Computed values

Na2NiP2 (#63) was studied in HSE, where its calculated direct band gap equals 1.27 eV.